a-InGaZnO4 (cooling rate 3 K/ps), O atom (bonded to 1 In and 2 Ga; 2.55 Å from the defect) at an O vacancy holding two H (charge 0; as two H on metals; the missing O was bonded to 2 In, 1 Ga and 1 Zn; nearest metals Ga at 1.7 Å, Zn at 2.0 Å, In at 2.2 Å, In at 2.6 Å and Zn at 3.3 Å)
functional: r2SCAN meta-GGA
remark: not checked against measurements; a learned potential made the glass; with the core hole its sign may differ
initial-state O 1s binding-energy shift (relative to its element's mean in the defect-free film): -0.24 eV
initial-state O 1s binding-energy shift (relative to the same atom without the defect): -0.07 eV